First-principles data

rev-vdW-DF2 predicts that a neutral germanium-on-tellurium antisite defect (Ge_Te) (next to 6 Ge) in Sc2Ge2Te5 (space group P-3m1) (36-atom cell) has a mean outward shift of the defect site's first shell of neighbours of -0.263 Å and a largest shift of a host atom of 0.264 Å.